Calculated properties

r²SCAN run on MgRh in C2/m finished: 400–700 nm absorption cross section per volume of a sphere in water in the small-particle limit = 16 μm²/μm³, 700–1350 nm absorption cross section per volume of a sphere in water in the small-particle limit = 4.1 μm²/μm³
r²SCAN run on Hf6P2N in C2/m finished: 400–700 nm absorption cross section per volume of a sphere in water in the small-particle limit = 14 μm²/μm³, 700–1350 nm absorption cross section per volume of a sphere in water in the small-particle limit = 5.6 μm²/μm³
r²SCAN run on LaCuAs2 in P4/nmm finished: 400–700 nm absorption cross section per volume of a sphere in water in the small-particle limit = 13 μm²/μm³, 700–1350 nm absorption cross section per volume of a sphere in water in the small-particle limit = 8.4 μm²/μm³
r²SCAN run on CaZn2Ga2 in I4/mmm finished: 400–700 nm absorption cross section per volume of a sphere in water in the small-particle limit = 15 μm²/μm³, 700–1350 nm absorption cross section per volume of a sphere in water in the small-particle limit = 6.2 μm²/μm³
r²SCAN run on CaAg4Al6 in P-6m2 finished: 400–700 nm absorption cross section per volume of a sphere in water in the small-particle limit = 13 μm²/μm³, 700–1350 nm absorption cross section per volume of a sphere in water in the small-particle limit = 3.3 μm²/μm³
r²SCAN run on VCrFeSi in F-43m finished: 400–700 nm absorption cross section per volume of a sphere in water in the small-particle limit = 5.9 μm²/μm³, 700–1350 nm absorption cross section per volume of a sphere in water in the small-particle limit = 2.5 μm²/μm³
r²SCAN+rVV10 run on SrIrSb in C2/m finished: 400–700 nm absorption cross section per volume of a sphere in water in the small-particle limit = 17 μm²/μm³, 700–1350 nm absorption cross section per volume of a sphere in water in the small-particle limit = 4.7 μm²/μm³
r²SCAN run on BaAgGa2Si in Imm2 finished: 400–700 nm absorption cross section per volume of a sphere in water in the small-particle limit = 13 μm²/μm³, 700–1350 nm absorption cross section per volume of a sphere in water in the small-particle limit = 6.6 μm²/μm³
r²SCAN run on D024 HfPt3 in P63/mmc finished: 400–700 nm absorption cross section per volume of a sphere in water in the small-particle limit = 7.4 μm²/μm³, 700–1350 nm absorption cross section per volume of a sphere in water in the small-particle limit = 2.3 μm²/μm³
r²SCAN run on RhIr2Sn4 in C2/m finished: 400–700 nm absorption cross section per volume of a sphere in water in the small-particle limit = 15 μm²/μm³, 700–1350 nm absorption cross section per volume of a sphere in water in the small-particle limit = 5.7 μm²/μm³
r²SCAN run on Mg2WPt9 in P4/mmm finished: 400–700 nm absorption cross section per volume of a sphere in water in the small-particle limit = 9.6 μm²/μm³, 700–1350 nm absorption cross section per volume of a sphere in water in the small-particle limit = 2.9 μm²/μm³
r²SCAN run on HfTiN2 in P63/mmc finished: 400–700 nm absorption cross section per volume of a sphere in water in the small-particle limit = 22 μm²/μm³, 700–1350 nm absorption cross section per volume of a sphere in water in the small-particle limit = 2.3 μm²/μm³
r²SCAN run on NdSe2 in P4/nmm finished: 400–700 nm absorption cross section per volume of a sphere in water in the small-particle limit = 20 μm²/μm³, 700–1350 nm absorption cross section per volume of a sphere in water in the small-particle limit = 8.2 μm²/μm³
r²SCAN run on CaAu2Al in R-3m finished: 400–700 nm absorption cross section per volume of a sphere in water in the small-particle limit = 35 μm²/μm³, 700–1350 nm absorption cross section per volume of a sphere in water in the small-particle limit = 4.4 μm²/μm³
r²SCAN run on CoNi4Cu in P4/mmm finished: 400–700 nm absorption cross section per volume of a sphere in water in the small-particle limit = 14 μm²/μm³, 700–1350 nm absorption cross section per volume of a sphere in water in the small-particle limit = 3.7 μm²/μm³
r²SCAN run on Y3In in P6_3/mmc finished: 400–700 nm absorption cross section per volume of a sphere in water in the small-particle limit = 21 μm²/μm³, 700–1350 nm absorption cross section per volume of a sphere in water in the small-particle limit = 5.7 μm²/μm³
r²SCAN run on VCuAu2 in P4/mmm finished: 400–700 nm absorption cross section per volume of a sphere in water in the small-particle limit = 15 μm²/μm³, 700–1350 nm absorption cross section per volume of a sphere in water in the small-particle limit = 4.3 μm²/μm³
r²SCAN run on Na3Tl5 in I4/mmm finished: 400–700 nm absorption cross section per volume of a sphere in water in the small-particle limit = 16 μm²/μm³, 700–1350 nm absorption cross section per volume of a sphere in water in the small-particle limit = 1.8 μm²/μm³
r²SCAN run on LaMgRh2Ga2 in P-3m1 finished: 400–700 nm absorption cross section per volume of a sphere in water in the small-particle limit = 22 μm²/μm³, 700–1350 nm absorption cross section per volume of a sphere in water in the small-particle limit = 5.3 μm²/μm³
r²SCAN run on Zn2GaSiAs4 in I-42m finished: 400–700 nm absorption cross section per volume of a sphere in water in the small-particle limit = 5.1 μm²/μm³, 700–1350 nm absorption cross section per volume of a sphere in water in the small-particle limit = 14 μm²/μm³
r²SCAN+rVV10 run on YAgCuTe3 in P2_1/m finished: 400–700 nm absorption cross section per volume of a sphere in water in the small-particle limit = 8.6 μm²/μm³, 700–1350 nm absorption cross section per volume of a sphere in water in the small-particle limit = 7.4 μm²/μm³
r²SCAN run on BaPt2B in Ima2 finished: 400–700 nm absorption cross section per volume of a sphere in water in the small-particle limit = 21 μm²/μm³, 700–1350 nm absorption cross section per volume of a sphere in water in the small-particle limit = 6.7 μm²/μm³
r²SCAN run on MgTi2Rh3 in P4/mmm finished: 400–700 nm absorption cross section per volume of a sphere in water in the small-particle limit = 10 μm²/μm³, 700–1350 nm absorption cross section per volume of a sphere in water in the small-particle limit = 5.5 μm²/μm³
r²SCAN run on Ba2AgZn3Ga4 in P-4m2 finished: 400–700 nm absorption cross section per volume of a sphere in water in the small-particle limit = 19 μm²/μm³, 700–1350 nm absorption cross section per volume of a sphere in water in the small-particle limit = 5.6 μm²/μm³